{"compound": "Ni(cyclo[C(CHCH3)CHCHCHCH])(EtCp) adsorbed on Ni/Si-terminated NiSi(111)", "method": "rev-vdW-DF2", "remark": "some starts fell apart, so it may be short-lived", "shortest Ni-Si distance (adsorbate Ni, surface Si) [Å]": 2.22, "shortest C-Si distance (adsorbate C, surface Si) [Å]": 1.93, "shortest C-Ni distance (adsorbate C, surface Ni) [Å]": 2.14, "longest carbon-carbon bond length in the adsorbate [Å]": 1.55, "largest Ni-C bond length inside the adsorbate [Å]": 2.18}